PBE+U run on Sr3Ni2O6 (strontium nickel oxide) (space group R-3c) finished: volume per atom = 13.1 Å^3/atom
rVV10 run on Pb2BiNbO6 (lead bismuth niobium oxide) (space group Pmm2) finished: volume per atom = 17.4 Å^3/atom